formula	system	theory	remark	result
S in place of Si at the interface of MoSi2(001) on Si(110)	1.59×10¹⁴ per cm²	r2SCAN	an idealized interface; this method failed its lab check	Schottky barrier height for electrons, φ<sub>Bn</sub> 0.40 eV; Schottky barrier height to p-type material, φ<sub>Bp</sub> 0.38 eV
ZrCu<sub>5</sub>–Si (110) interface	-	r²SCAN with HSE06 band edges	this method failed its lab check	Schottky barrier Φ<sub>n</sub> 0.45 eV; Schottky barrier Φ<sub>p</sub> 0.67 eV